DFT results

* KZn3AlS5 [Pmn21], (010) surface: r²SCAN+rVV10 ionization energy 2.4 eV
* TlLaTe4 [P4/nbm]: r²SCAN+rVV10 formation energy from the elements -0.9 eV atom⁻¹
* BaIn₂O₄ [P2/c]: r²SCAN mass per unit volume 6.17 g cm⁻³, formation energy ΔEcp relative to the most competing phases 24 meV atom⁻¹, atomization energy per atom 4.75 eV atom⁻¹
* Sr₂MgNi₂ [P4/mbm]: r²SCAN magnetization M 0.1 μ_B/atom
* In₃TaS₄ (100) [I-43m]: HSE06, with the vacuum from r²SCAN+rVV10 HSE06 ionisation potential (IP) for the lowest-energy facet 6.47 eV, electron affinity χ calculated with HSE06 3.91 eV
* ReAlSi [P4/mmm]: r²SCAN mass per unit volume 9.93 g cm⁻³, formation energy ΔEcp relative to the most competing phases 75 meV atom⁻¹, atomization energy per atom 5.66 eV atom⁻¹, total density of states (TDOS) at EF 0.09 per eV per atom
* SiB₃CP₃ [P3m1]: HSE06 computed E_gap 1.4 eV
* GaSb:Cd ([Cd] = 10^18.92 cm⁻³, growth temperature 400 °C, anion share 0.7): HSE (33% exact exchange) defect energies in mass action log10 of the p-type carrier density in 1/cm³ 18.92, supersaturation Δμ -0.184 eV
* YBiO₂Cl₂ [P4/nmm]: r²SCAN+D4 mass per unit volume 6.26 g cm⁻³, formation energy ΔEcp relative to the most competing phases 17 meV atom⁻¹
* Tm₂SiI₂ [R-3m]: PBEsol PBEsol energy gap between non-f states at the valency found in the Hubbard-I limit 0.0 eV
* LiYPtPb [F-43m], (210) surface: r²SCAN vacuum work function 3.2 eV
* TlAlF6 [R-3]: r²SCAN with spin-orbit coupling VBM spin splitting (r2SCAN) 0.000 meV, Rashba spin-orbit coupling strength at the top of the valence band in r2SCAN 0.00 eV Å, CBM spin splitting (r2SCAN) 0.000 meV, r²SCAN conduction-band-edge Rashba constant 0.00 eV Å, ΔE_valley (VBM, r2SCAN) 0.000 meV
* ThCu₂P₂ [P-3m1]: HSE06 computed min. direct gap 0.96 eV
* Ba5Pd4As4 [Immm], temperature: 1200: PET-MAD, by classical dynamics mean linear thermal expansion coefficient from 300 to 1200 K by molecular dynamics with a universal interatomic potential 18.5 ×10⁻⁶ K⁻¹
* LuNiSi₃ [I4mm]: r²SCAN formation energy from the elements -0.5 eV atom⁻¹
* Pr₆Pd₁₃Zn₄ [Im-3m]: r²SCAN mass per unit volume 9.19 g cm⁻³, formation energy ΔEcp relative to the most competing phases -45 meV atom⁻¹, total density of states (TDOS) at EF 0.35 per eV per atom
* +0.33%-strained Si with Al doping of 1 × 10¹⁵ cm⁻³: effective-mass theory with HSE06 parameters and dopant level (remark: the next with an even envelope) spacing to the next energy level 24.1 meV
* Ba₂SiSe₄ [Pnma]: HSE06 computed E_gap 3.1 eV
* Co₂PbP₂ [I4/mmm]: r²SCAN (remark: the magnetic order is undecided) largest site-resolved magnetic moment 0.51 μ_B, magnetic polarization J 0.00 T, magnitude of the spin polarization at the Fermi level 0.0 %, energy of the lowest non-ferromagnetic order relative to the ferromagnetic state -3.7 meV per magnetic atom
* Ti₃Nb₂Ge₃ [Cm]: r²SCAN magnetization M 0.0 μ_B/atom
* AuBe (111) [Pm-3m]: r²SCAN surface formation energy 1.1 J/m2
* Ir2ZnB2 [I4/mmm]: r²SCAN magnetization M 0.0 μ_B/atom
* CsLuO2 [Pna21]: r²SCAN+rVV10 volume per atom 22 Å3/atom
* LuIrSi [Pnma], (201) surface: r²SCAN surface formation energy 1.9 J/m2